First-principles data

Compound; Symmetry; Case; Method; Remark; Result
Ge2Ni3Pt; No. 156; -; LDA; -; density of states N(E) averaged over approximately EF ± 0.4 eV 0.523 states/eV per atom
CuNi; No. 51; lattice parameters set to CuPt values; GGA-PBEsol; -; "VRH Poisson's ratio 0.277; longitudinal wave velocity of the polycrystalline aggregate 3.553 km/s; polycrystalline transverse sound velocity 1.972 km/s; elastic-constant Debye temperature TD 276.4 K"
Co3Fe2IrTi6; No. 107; -3% equibiaxial strain in (110); r²SCAN; -; net spin moment 0.30 μ_B/atom
AlAs3In4N2; No. 8; -; r²SCAN; -; mean atomic volume 21.9 Å³/atom
CCrN2V2; No. 69; +1% equibiaxial strain in (001); GGA-PBEsol; -; "unit-cell edge length a 4.105 angstrom; length of lattice vector b 4.108 angstrom; unit cell dimension c 12.28 angstrom; density ρ 6.216 g cm⁻³; average nearest-neighbour interatomic distance 1.982 angstrom; minimum first-shell distance around V 1.918 angstrom"
Au4Ba2CuGe3; No. 115; -; PET-MAD-S 1.6 (machine-learned potential); -; ΔHf -0.49 eV/atom
alpha-NiMoO4; C2/m; +2.4% biaxial strain in the (001) plane, other dimensions held; PBEsol+DMFT; -; "maximum PM-phase persistent d-shell moment 1.865 μB; highest instantaneous on-site magnetic moment of the d electrons 1.907 μB"
O4Ru; No. 15; -1% equibiaxial strain in (001); PET-OMat-S+D3(BJ) (machine-learned potential); -; "total energy per atom referenced to zero strain 0.287 meV/atom; average in-plane stress (σxx + σyy)/2 (tensile > 0) -0.320 GPa"
beta-F2Kr; -; at a pressure of 2 GPa; B1WC; -; theoretical band gap 4.68 eV
Ba2LaO6Ta; No. 148; at a pressure of 6 GPa; rSCAN; -; direction-averaged hole mass mh (harmonic mean) 1.483 m0
Hg2MgPbTe4; No. 121; lattice parameters set to MgCdHg2Te4 values; MGGAC; -; theoretical minimum direct band gap 1.795 eV
BiPS4Te2; No. 1; at a pressure of 8 GPa; PET-MAD-S 1.6 (machine-learned potential); -; mean atomic volume 22.2 Å³/atom
AlCo3Mn2; No. 164; -; PBEsol+DMFT; -; "maximum PM-phase persistent d-shell moment 3.181 μB; highest instantaneous on-site magnetic moment of the d electrons 3.422 μB"
AgPt; No. 221; -; mBEEF; -; "density of states N(E) averaged over approximately EF ± 0.2 eV 1.176 states/eV per atom; Fermi velocity averaged over the Fermi surface 3.257 10⁵ m/s"
SnPbAs2; R3m; +1.2% shear strain between [11-20] and [1-100]; HSE; -; "density of states N(E) averaged over approximately EF ± 0.2 eV 0.383 states/eV per atom; Fermi velocity averaged over the Fermi surface 8.375 10⁵ m/s"
C2Cl4N3Sb; Cmcm; -; rVV10; -; ΔHf -0.06 eV/atom
O6Sc3V; No. 146; -; GGA-PBEsol; doubtful: two programs disagree under PBEsol; "absorption index k at 589 nm 0.512; absorption index k at 193 nm 1.346"
C18H10Cl2O2S2; No. 2; -; r2SCAN+D4; doubtful; direction-averaged hole mass mh (harmonic mean) 6.036 m0
KO8Se2V; No. 12; -; r²SCAN; doubtful; conduction-band effective mass 3.18 m0
Al2Ga2NP3; No. 8; +1% equibiaxial strain in (100); DD-RSH-CAM; -; theoretical band gap 1.24 eV
C2H6Hg; No. 14; -; MS0; doubtful; direction-averaged hole mass mh (harmonic mean) 2.297 m0
CH3SiNO; No. 62; +1% equibiaxial strain in (001); r2SCAN+D3(BJ); -; theoretical band gap 6.25 eV
N4Pb2TiZr; No. 99; -; PET-MAD-S 1.6 (machine-learned potential); -; mean atomic volume 15.3 Å³/atom
AlAs5Ga4; No. 82; (001)-plane biaxial strain: +1.5%, cell clamped out of plane; LDA; -; "direction-averaged hole mass mh (harmonic mean) 0.087 m0; total energy per atom referenced to zero strain 5.095 meV/atom; average in-plane stress (σxx + σyy)/2 (tensile > 0) 2.382 GPa"